DFT results

PbCrO(BO3) (Pnma)
functional: r2SCAN+U
modulus of rigidity: 49 GPa
Young's modulus of elasticity: 124 GPa

Ba2OTe (P4/nmm)
functional: r2SCAN+rVV10
modulus of rigidity: 18 GPa
Young's modulus of elasticity: 47 GPa

Rb6Na2MnW6O24·12H2O (R-3m)
functional: r2SCAN+U+rVV10
modulus of rigidity: 12 GPa
Young's modulus of elasticity: 33 GPa

HfO8Zr3 (I-42m, No. 121)
functional: r2SCAN meta-GGA
modulus of rigidity: 67 GPa
Young's modulus of elasticity: 180 GPa

B2Ba3Pd7 (R-3m, No. 166)
functional: r2SCAN meta-GGA
modulus of rigidity: 33 GPa
Young's modulus of elasticity: 88 GPa

ilmenite-type MnO3Sn
functional: r2SCAN meta-GGA
modulus of rigidity: 54 GPa
Young's modulus of elasticity: 145 GPa

Bi6TaO12 (R-3)
functional: r2SCAN meta-GGA
modulus of rigidity: 31 GPa
Young's modulus of elasticity: 81 GPa

half-Heusler RhScTe
functional: r2SCAN meta-GGA
modulus of rigidity: 52 GPa
Young's modulus of elasticity: 137 GPa

PoO2 (Fm-3m)
functional: r2SCAN meta-GGA
modulus of rigidity: 83.3 GPa
Young's modulus of elasticity: 217 GPa

MgRh8Sn2 (Immm, No. 71)
functional: r2SCAN meta-GGA
modulus of rigidity: 61 GPa
Young's modulus of elasticity: 166 GPa

CaO4Ti2 (Cmcm, No. 63)
functional: DFT (PBEsol)
modulus of rigidity: 103 GPa
Young's modulus of elasticity: 263 GPa

PrCoGe2 (Cmcm)
functional: r2SCAN+rVV10
modulus of rigidity: 55 GPa
Young's modulus of elasticity: 140 GPa

BO3PSr3 (P63/mmc, No. 194)
functional: r2SCAN meta-GGA
modulus of rigidity: 41 GPa
Young's modulus of elasticity: 101 GPa

Be4LiPd (F-43m, No. 216)
functional: r2SCAN meta-GGA
modulus of rigidity: 80 GPa
Young's modulus of elasticity: 195 GPa

NSn2Ti6 (P-3m1, No. 164)
functional: r2SCAN meta-GGA
modulus of rigidity: 43 GPa
Young's modulus of elasticity: 117 GPa

clinopyroxene Ge2NaO6V
functional: r2SCAN+U
modulus of rigidity: 53 GPa
Young's modulus of elasticity: 136 GPa

AgSb2Te4 (R-3m, No. 166)
functional: r2SCAN+rVV10
modulus of rigidity: 16 GPa
Young's modulus of elasticity: 41 GPa

LaPt3Si (P4mm)
functional: r2SCAN meta-GGA
modulus of rigidity: 56 GPa
Young's modulus of elasticity: 150 GPa

orthorhombic FeGaO3
functional: r2SCAN meta-GGA
modulus of rigidity: 76 GPa
Young's modulus of elasticity: 201 GPa

CoMn7 (Im-3m, No. 229)
functional: r2SCAN meta-GGA
modulus of rigidity: 58 GPa
Young's modulus of elasticity: 143 GPa

FeAl6 (Cmcm)
functional: r2SCAN meta-GGA
modulus of rigidity: 67 GPa
Young's modulus of elasticity: 169 GPa

delafossite CuGaO2 (R-3m)
functional: r2SCAN meta-GGA
modulus of rigidity: 66 GPa
Young's modulus of elasticity: 177 GPa

V3GaC2 (P63/mmc)
functional: DFT (PBEsol)
modulus of rigidity: 155 GPa
Young's modulus of elasticity: 376 GPa

H4MnPd5 (Cmmm, No. 65)
functional: r2SCAN meta-GGA
modulus of rigidity: 47 GPa
Young's modulus of elasticity: 128 GPa